Computed values

- Au₃RhNi₂Ag₆ [Cmmm]: AM05 (remark: doubtful: it includes the strain energy of another functional's geometry) energy of mixing from Ag2NiAu and Ag2RhAu in the P4/mmm structure 4.180 meV/atom